Simulation summary

compound  symmetry  case  method  remark  substitutional energy [eV]
C15 CaAl2  Fd-3m, no. 227  Ga on the Al site, 1 out of 16  r2SCAN meta-GGA  -  -0.22
Sn3SSe5  -  Bi on the Se site (site 4 of 5) in a sheet, 1 out of 15  PET-OMat-S (machine-learned potential)  -  1.58
ordered Ta0.2Nb0.8N  P-6m2, no. 187  C on the N site (site 1 of 3), 1 out of 20  DFT (PBE)  doubtful: it includes the strain energy of another functional's geometry  1.58
RuIr  R-3m, no. 166  Pt on the Ru site, 1 out of 16  SevenNet-0 (machine-learned potential)  -  0.13
Mg2Cd4Se3Te3  P3m1, no. 156  Ga on the Cd site (site 2 of 4), 1 out of 12  DFT (PBE)  doubtful: it includes the strain energy of another functional's geometry  0.86
ordered Si0.5Ge0.5  Imm2, no. 44  S on the Ge site (site 3 of 3), 1 out of 15  DFT (PBEsol)  -  1.08
Al2O3  R3m  P substituting for O (site 2 of 3), 1 in 21  DFT (PBEsol)  -  8.64
ordered Sc0.25Al0.75N  Pmm2, no. 25  Pb on the Al site (site 2 of 2), 1 out of 12  PET-OMat-S (machine-learned potential)  -  5.25